Simulation summary

Crystal & Case & Functional & Remark & Result \\
\hline
amorphous Al2O3 with 7.2 OH per nm² & tetrakis(dimethylamido)hafnium adsorbed on a full inhibitor layer of acetic acid (bound by AcOH + OH* → C2H3O2* + H2O; 5.4 per nm²), 1.11 nm² cell & transition-state theory on optB88-vdW//r2SCAN+rVV10 & not checked against measurements; one patch of a glass that a learned potential made; the reference layer relaxed to a lower form; the slab has a lower form; with estimated vibrations & decadic logarithm of the molecular desorption rate constant in s⁻¹ at 150 °C 8.9; decadic logarithm of the molecular desorption rate constant in s⁻¹ at 250 °C 11.5 \\
amorphous SiO$_2$ with 4.1×10¹⁴ OH/cm² & tricarbonyl(2,3-dimethylbutadiene)ruthenium adsorbed on a full inhibitor layer of (dimethylamino)trimethylsilane (bound by SiMe3(NMe2) + H* → SiC3H9* + C2H7N; 2.8 per nm²), less one molecule per cell,, 1.45 nm² surface unit cell & transition-state theory on r2SCAN+rVV10 & not checked against measurements; one patch of a glass that a learned potential made; the slab has a lower form; with estimated vibrations & decadic logarithm of the molecular desorption rate constant in s⁻¹ at 150 °C 12.0 \\
β-Si$_3$N$_4$(0001) slab carrying 6.0 OH and 6.0 NH surface groups per nm² & tris(acetylacetonato)ruthenium adsorbed, 1.50 nm² surface unit cell & transition-state theory on rev-vdW-DF2//r2SCAN+rVV10 & not checked against measurements; a lower, reacted state exists; the slab has a lower form & decadic logarithm of the molecular desorption rate constant in s⁻¹ at 150 °C 11.6 \\
clean copper (111) surface & HfCl4 adsorbed on a full inhibitor layer of butanethiol (bound by BuSH → C4H9S* + ½ H2; 6.1 per nm²), 1.48 nm² surface unit cell & transition-state theory on optB88-vdW//r2SCAN+rVV10 & not checked against measurements; with estimated vibrations & decadic logarithm of the molecular desorption rate constant in s⁻¹ at 150 °C 12.5 \\
clean ruthenium (0001) surface & methoxo(methyl)bis(methylcyclopentadienyl)hafnium adsorbed on a full inhibitor layer of ethanol (bound by EtOH → C2H5O* + ½ H2; 5.7 per nm²), less one molecule per cell,, 1.57 nm² surface unit cell & transition-state theory on optB88-vdW//r2SCAN+rVV10 & not checked against measurements; with estimated vibrations & decadic logarithm of the molecular desorption rate constant in s⁻¹ at 150 °C 10.0; decadic logarithm of the molecular desorption rate constant in s⁻¹ at 250 °C 11.7; decadic logarithm of the molecular desorption rate constant in s⁻¹ at 350 °C 12.8 \\
clean tungsten (110) surface & triethylaluminium adsorbed on a full inhibitor layer of (dimethylamino)trimethylsilane (bound by SiMe3(NMe2) → SiC5H14N* + ½ H2; 2.0 per nm²), 1.48 nm² surface unit cell & transition-state theory on rev-vdW-DF2//r2SCAN+rVV10 & not checked against measurements; with estimated vibrations & decadic logarithm of the molecular desorption rate constant in s⁻¹ at 150 °C 12.0 \\
bare TiN(100) surface & tetrakis(dimethylamido)hafnium adsorbed on a full inhibitor layer of ethanol (bound by EtOH → C2H5O* + ½ H2; 6.7 per nm²), 1.78 nm² surface unit cell & transition-state theory on optB88-vdW//r2SCAN+rVV10 & not checked against measurements; with estimated vibrations & decadic logarithm of the molecular desorption rate constant in s⁻¹ at 150 °C 11.4; decadic logarithm of the molecular desorption rate constant in s⁻¹ at 250 °C 12.9 \\
amorphous HfO$_2$ with 6.7×10¹⁴ OH/cm² & HfCl4 adsorbed on a full inhibitor layer of 2,2,6,6-tetramethyl-3,5-heptanedione (enol) (bound by Hthd + OH* → C11H19O2* + H2O; 1.7 per nm²), 1.19 nm² surface unit cell & transition-state theory on HSE06-D3(BJ)//r2SCAN+rVV10 & not checked against measurements; one patch of a glass that a learned potential made; with estimated vibrations & decadic logarithm of the molecular desorption rate constant in s⁻¹ at 150 °C 10.7; decadic logarithm of the molecular desorption rate constant in s⁻¹ at 250 °C 11.8; decadic logarithm of the molecular desorption rate constant in s⁻¹ at 350 °C 12.6 \\
hydroxylated monoclinic ZrO2(-111), with 4.5 bridging OH per nm² & H2 adsorbed on a full inhibitor layer of butanal (bound by butanal + H* → C4H9O*; 3.0 per nm²), 1.33 nm² cell & transition-state theory on ωB97M-V//r2SCAN+rVV10 & r2SCAN+rVV10 missed its lab check on layers' densities and losses; the reference surface relaxed to a lower form & decadic logarithm of the molecular desorption rate constant in s⁻¹ at 150 °C 12.9; decadic logarithm of the molecular desorption rate constant in s⁻¹ at 350 °C 13.1; decadic logarithm of the molecular desorption rate constant in s⁻¹ at 450 °C 13.1 \\
clean molybdenum (110) surface & bis(ethylcyclopentadienyl)ruthenium adsorbed on a full inhibitor layer of butanal (bound by butanal → C4H7O* + ½ H2; 5.9 per nm²), 1.54 nm² surface unit cell & transition-state theory on optB88-vdW//r2SCAN+rVV10 & not checked against measurements; with estimated vibrations & decadic logarithm of the molecular desorption rate constant in s⁻¹ at 150 °C 10.3; decadic logarithm of the molecular desorption rate constant in s⁻¹ at 250 °C 11.8; decadic logarithm of the molecular desorption rate constant in s⁻¹ at 350 °C 12.9 \\